Compound	Symmetry	System	Theory	Remark	Result
ScCu2Si2	I4/mmm	-	RPBE	not checked against measurements	squared Drude plasma energy (along a) 19.9 eV²; squared Drude plasma energy (along c) 15.4 eV²
Cu3Au-type Mg3In	-	-	r2SCAN	not checked against measurements	squared Drude plasma energy 61.2 eV²
CaRh2Ge2	I4/mmm	-	r2SCAN	not checked against measurements	squared Drude plasma energy (along a) 14.6 eV²; squared Drude plasma energy (along c) 27.6 eV²
L12 PdCu3	-	-	RPBE	not checked against measurements	squared Drude plasma energy 45.4 eV²
LiPt	P-6m2	-	PBEsol	not checked against measurements	squared Drude plasma energy (along a) 64.0 eV²; squared Drude plasma energy (along c) 12.3 eV²
delta-Ni2Al3	-	-	RPBE	not checked against measurements	squared Drude plasma energy (along a) 30.9 eV²; squared Drude plasma energy (along c) 19.4 eV²
Pd2In3	P-3m1	-	r2SCAN	not checked against measurements	squared Drude plasma energy (along a) 38.6 eV²; squared Drude plasma energy (along c) 23.8 eV²
D0a MoNi3	-	with lattice parameters ordered a < b	r2SCAN	not checked against measurements	squared Drude plasma energy (along a) 7.74 eV²; squared Drude plasma energy (along b) 32.6 eV²; squared Drude plasma energy (along c) 5.84 eV²
CrB-type YSi	Cmcm	-	PBEsol	not checked against measurements	squared Drude plasma energy (along a) 4.27 eV²; squared Drude plasma energy (along b) 7.88 eV²; squared Drude plasma energy (along c) 29.4 eV²
LiIrGa2	Fm-3m	-	PBEsol	not checked against measurements	squared Drude plasma energy 55.1 eV²
CrB-type NbB	-	-	PBEsol	not checked against measurements	squared Drude plasma energy (along a) 17.7 eV²; squared Drude plasma energy (along b) 26.5 eV²; squared Drude plasma energy (along c) 27.5 eV²
L12 ZrRh3	-	-	PBEsol	not checked against measurements	squared Drude plasma energy 37.5 eV²
Li2PdGa	F-43m	-	r2SCAN+SOC	not checked against measurements	squared Drude plasma energy 57.3 eV²
ZrNi2Si2	I4/mmm	-	r2SCAN+SOC	not checked against measurements	squared Drude plasma energy (along a) 21.7 eV²; squared Drude plasma energy (along c) 41.6 eV²
L12 ScRh3	-	-	PBEsol	not checked against measurements	squared Drude plasma energy 35.6 eV²
Cu2As	P4/nmm	-	PBEsol	not checked against measurements	squared Drude plasma energy (along a) 45.6 eV²; squared Drude plasma energy (along c) 31.4 eV²